Calculated properties

* a-InGaZnO4, O atom (neighbours Zn at 1.89 Å (which has 4 O), In at 2.14 Å (6 O), Zn at 2.20 Å (5 O), In at 2.21 Å (6 O)), quenched sample no. 3, free of defects: r2SCAN ΔSCF (remark: not checked against measurements; a learned potential made the glass) core-level O 1s binding-energy shift (relative to its element's mean in the defect-free film) -0.68 eV